Computed values

[optB88-vdW//r²SCAN+rVV10] clean copper (111) surface, reaction [C5H7O2]* + Ru(PhEt)(Et-chd) → [C5H7O2]Ru(PhEt)* + Et-chd (Ru(PhEt)(Et-chd) = (1-ethyl-1,4-cyclohexadiene)(ethylbenzene)ruthenium) at a full inhibitor layer of acetylacetone (enol) (bound by Hacac → C5H7O2* + ½ H2; 2.7 per nm²), 1.48 nm² of surface per supercell (remark: not checked against measurements): reaction energy (from the separated reactants to the separated products) = -0.31 eV
[ωB97M-V//r²SCAN+rVV10] aminated (001) surface of monoclinic HfO₂ with bridging NH₂ and OH densities of 3.8 and 3.8 nm⁻², respectively, reaction N-H* + Hf(NMe2)4 → N-Hf(NMe2)3* + HNMe2 (Hf(NMe2)4 = tetrakis(dimethylamido)hafnium), 1.06 nm² of surface per supercell (remark: not checked against measurements; the slab has a lower form): reaction energy (from the separated reactants to the adsorbed products) = -1.90 eV, reaction energy (from the separated reactants to the separated products) = -1.29 eV, reaction energy (from the separated reactants to the separated products, with the surface annealed) = -1.56 eV, desorption energy of the gaseous product = 0.60 eV
[rev-vdW-DF2//r²SCAN+rVV10] bare (110) face of NiAl, reaction C4H9S* → C4H9* + S* at a full inhibitor layer of butanethiol (bound by BuSH → C4H9S* + ½ H2; 6.5 per nm²), 0.92 nm² of surface per supercell (remark: r2SCAN+rVV10 missed its lab check on layers' densities and losses; the products may lie far above their lowest places): reaction energy (to the adsorbed products) = 0.58 eV
[r²SCAN+rVV10] native cobalt oxide, modelled as wurtzite CoO(0001) with 5.7 bridging OH/nm², reaction C3H9OSi* + H2O → C3H10OSi + OH* at a full inhibitor layer of (dimethylamino)trimethylsilane (bound by SiMe3(NMe2) + H* → SiC3H9* + C2H7N; 2.8 per nm²), 1.40 nm² of surface per supercell (remark: this method missed its lab check on layers' densities and losses): reaction energy (from the separated reactants to the adsorbed products) = -0.21 eV, reaction energy (from the separated reactants to the separated products) = 0.86 eV, reaction energy (from the separated reactants to the separated products, with the surface annealed) = 0.70 eV, desorption energy of the gaseous product = 1.06 eV
[RPBE//r²SCAN+rVV10] TiN(111) surface with 1 ML of NH at the lattice positions of the next N layer, reaction N-H* + Hf(OtBu)4 → N-Hf(OtBu)3* + tBuOH (Hf(OtBu)4 = tetrakis(tert-butoxo)hafnium), 1.47 nm² of surface per supercell (remark: not checked against measurements; the gaseous product is hardly bound there): reaction energy (from the separated reactants to the adsorbed products) = 3.17 eV
[optB88-vdW//r²SCAN+rVV10] amorphous InGaZnO4 with 6.9 OH per nm², reaction O-H* + Ru(PhEt)(Et-chd) → O-Ru(PhEt)(Et-chd·H)* (Ru(PhEt)(Et-chd) = (1-ethyl-1,4-cyclohexadiene)(ethylbenzene)ruthenium), 1.16 nm² cell (remark: not checked against measurements; one patch of a glass that a learned potential made; the slab has a lower form): reaction energy (from the separated reactants to the adsorbed products) = -1.24 eV
[r²SCAN+rVV10] bare Ru(0001), reaction HfCl4 → HfCl4* (between the inhibitors) at a full inhibitor layer of (dimethylamino)dimethyl(octyl)silane (bound by SiMe2(nOct)(NMe2) → SiC12H28N* + ½ H2; 1.9 per nm²), 1.57 nm² cell (remark: not checked against measurements; the inhibitors move aside, over an unknown barrier): reaction energy (from the separated reactants to the adsorbed products) = -2.44 eV
[ωB97M-V//r²SCAN+rVV10] amorphous SiO₂ film surface with an areal OH density of 4.1/nm², reaction O-H* + Co(iPr-amd)2 → O-Co(iPr-amd)* + HiPr-amd (Co(iPr-amd)2 = bis(N,N'-diisopropylacetamidinato)cobalt) at a full inhibitor layer of (dimethylamino)trimethylsilane (bound by SiMe3(NMe2) + H* → SiC3H9* + C2H7N; 2.8 per nm²), 1.45 nm² of surface per supercell (remark: not checked against measurements; one patch of a glass that a learned potential made; the slab has a lower form): reaction energy (from the separated reactants to the separated products) = 0.53 eV